## low-density non-crystalline InGaZnO4 (mass density 4.75 g/cm³), Ga atom (bonded to 4 O at 1.81 to 1.91 Å) (the lower in coupling of 2 such), non-defective cell, melt-quench realization 1
LAK on r2SCAN geometries results
remark: such values missed their lab check; a learned potential made the glass
quadrupole coupling C_Q of ⁷¹Ga: -21.1 MHz